DFT-r2SCAN run on HfV2Ru5B2 (P4/mbm, #127) finished: unsigned on-site spin magnetic moment (V, w/ SOC) = 0.76 μ_B
DFT-r2SCAN run on ZrRhAg2 (I4/mmm, #139) finished: bulk elastic modulus = 153 GPa
r2SCAN+rVV10 run on Bi6SiTe10 (R-3m) finished: elastic constant C11 = 73.7 GPa, elastic constant C12 = 17.8 GPa, elastic constant C13 = 18.9 GPa, elastic constant C33 = 35.2 GPa, elastic constant C44 = 21.1 GPa, elastic constant C14 = -10.6 GPa
DFT-r2SCAN run on Sc2CoRh5B2 (P4/mbm, #127) finished: volume = 13.0 Å3/atom
DFT-r2SCAN run on TiV5Au2 (P-4m2, #115) finished: ε2 at 0.5 eV excluding the intraband (Drude) term = 95, ε2 at 0.75 eV excluding the intraband (Drude) term = 62, ε2 at 1 eV excluding the intraband (Drude) term = 47, ε2 at 1.25 eV excluding the intraband (Drude) term = 42, ε2 at 1.5 eV excluding the intraband (Drude) term = 38, ε2 at 2 eV excluding the intraband (Drude) term = 29
DFT-r2SCAN run on BaNiUS4 (P-1) finished: shortest Ni–S distance = 2.21 Å, shortest U–S distance = 2.69 Å, shortest Ba–S distance = 3.03 Å
DFT-r2SCAN run on Zr2TiPt (P4/mmm, #123) finished: ε2 at 0.5 eV excluding the intraband (Drude) term = 75, ε2 at 0.75 eV excluding the intraband (Drude) term = 57, ε2 at 1 eV excluding the intraband (Drude) term = 37, ε2 at 1.25 eV excluding the intraband (Drude) term = 39, ε2 at 1.5 eV excluding the intraband (Drude) term = 32, ε2 at 2 eV excluding the intraband (Drude) term = 21
r2SCAN+rVV10 run on CuAuIn2Se4 (I-42m, #121) finished: CIELAB lightness L* = 58, a* (CIELAB colour) = 2, color parameter b* = -3, C*ab = 4